According to rev-vdW-DF2, MoO(OH)Cl2 adsorbed on Si-terminated tetragonal MoSi2(112) has a r_max(Mo–O), adsorbate-internal bonds of 2.33 Å and a length of the O–H bond in the adsorbed state of 0.99 Å.
According to a collision-limit estimate on ωB97M(2)//PBE0-D3(BJ), the gas-phase reaction GeCl3(Me-amd) → GeCl2(Me-amd) + Cl (Me-amd: N,N'-dimethylacetamidinato) (remark: not checked against measurements) has a log10 of the upper limit to the high-pressure-limit rate constant (s⁻¹) at 200 °C of -23.3, a log10 of the upper limit to the high-pressure-limit rate constant (s⁻¹) at 300 °C of -16.2 and a log10 of the upper limit to the high-pressure-limit rate constant (s⁻¹) at 400 °C of -11.2.
At the PBEsol on HSE06 geometries level, Zr-site Al in monoclinic hafnium zirconate in Pc (polar orthorhombic phase, Hf and Zr in alternate (001) planes, charge 0, spin 1/2, about C1 symmetry, nucleus: Zr with 7 O at 2.03 to 2.31 Å, 4.79 Å from the atom with the most spin) (remark: a lower, rearranged state exists) shows a CQ(⁹¹Zr) of 23.7 MHz and a Voronoi atomic spin population ρ of 0.000 electrons.
According to DD-PBE0, Cl on O's site in amorphous InGaZnO4 (at an O site originally bonded to Ga at 1.89 Å, Ga at 1.89 Å, In at 2.20 Å) (remark: a learned potential made the glass; not checked against measurements; one site in one model) has a reaction energy for filling the oxygen vacancy with ½Cl2 (charge state 0 → +1, Fermi level at the CBM, negative if favorable) of -1.23 eV and a reaction energy for filling the oxygen vacancy with ½Cl2 (charge state +2 → +1, Fermi level at the CBM, negative if favorable) of -1.23 eV.
At the HSE06 level, Mg on Hf's site in HfSiO4 in I41/amd (remark: this charge state isn't settled) shows a shortest Mg–O bond length, q = -2 of 2.12 Å and a distance of the Mg atom from the lattice site, charge -2 of 0.00 Å.
At the HSE06 level, wurtzite AlN in which Zn replaces 6.25% of the cations and 2.08% of the N sites are left vacant for charge compensation (stress-free, one quasi-random Al45Zn3N47 cell, single domain) (remark: the same calculation in r2SCAN+rVV10 missed its lab check) shows a piezoelectric coefficient d33 of 5.9 pm/V, a piezoelectric coefficient d31 of -2.3 pm/V, a piezoelectric coefficient d15 of -2.9 pm/V and a piezoelectric strain coefficient d33,f of a laterally clamped film, along c of 4.47 pm/V.
According to r2SCAN+rVV10, a loss peak (mostly the O-H stretch of hydrogen-bonded OH bonded to two Hf) in the infrared difference spectrum (after less before, reacting groups only, field normal to the surface, 20 cm-1 line width) of the step O-H* + SiMe2(NMe2)2 → O-SiMe2(NMe2)* + HNMe2 on hydroxylated m-HfO2(-111) (2.3 terminal OH and 2.3 μ-OH per nm²) (1.3 nm² cell) (remark: such values missed their lab check in r2SCAN+rVV10; the product may have lower forms) has a harmonic frequency of 3112 cm-1.
At the rev-vdW-DF2 level, interstitial C inside the layer in free-standing monolayer 2H-WSe2 (remark: the same atoms are lower as another defect; such values missed their lab check) shows a donor level (+/0) above Ev of -0.22 eV, a donor level (+/0) below Ec of 1.82 eV and a (+1/0) charge transition level relative to the vacuum level of -5.54 eV.
At the PBEsol level, symmetric [1-210] tilt GB on the (30-34) plane in hcp Ti (remark: the same calculation in r2SCAN missed its lab check) shows an interfacial energy of the grain boundary of 0.620 J m⁻².
According to ωB97M(2)//PBE0-D3(BJ), the gas-phase reaction TaO(OMe)3 → TaO(OMe)2 + OMe (remark: not checked against measurements) has a bond dissociation enthalpy (BDE) at 298 K of 478.1 kJ mol⁻¹.
According to r2SCAN, an O atom (bonded to 1 In and 3 Zn at 1.94 to 2.15 Å) in amorphous In-Ga-Zn-O (In:Ga:Zn = 1:2:1) (defect-free, quenched sample 3) (remark: such values missed their lab check; a learned potential made the glass) has a nuclear quadrupole coupling constant C_Q of ¹⁷O of -1.59 MHz and an electric field gradient asymmetry parameter of 0.45.
At the transition-state theory on optB88-vdW//r2SCAN+rVV10 level, (2,4-dimethylpentadienyl)(ethylcyclopentadienyl)ruthenium adsorbed on amorphous TiO2 with 4.1×10¹⁴ OH/cm² (1.46 nm² cell, gas at 10 Pa) (remark: not checked against measurements; one patch of a glass that a learned potential made) shows a log10(θ) at adsorption-desorption equilibrium for the intact molecule, 250 °C, reactions ignored of 0.0.